Calculated properties

(11-20)-oriented rhombohedral AlGaO3 surface (space group #148), 9.9 Å slab by SevenNet-0 (machine-learned potential) => specific surface energy 1.4 J/m^2